First-principles data

MACE-MPA-0 (machine-learned potential) gives tellurium at the antimony position in KBaSb (#216) (1 in every 8 substituted) a substitution energy E_sub of -1.39 eV.

LDA gives potassium at the hafnium position in Hf2Ge (#140) (1 in every 16 substituted) (remark: doubtful: it includes the strain energy of another functional's geometry) a substitution energy E_sub of 4.94 eV.

optPBE-vdW gives zirconium at the hafnium position in Hf2TiTaN (#123) (1 in every 12 substituted) (remark: doubtful: it includes the strain energy of another functional's geometry) a substitution energy E_sub of 0.04 eV.

HSE06 gives lithium at the magnesium position (site 1 of 3) in ordered Mg0.75Zn0.25O (#8) (1 in every 12 substituted) (remark: doubtful: it includes the strain energy of another functional's geometry) a substitution energy E_sub of 4.49 eV.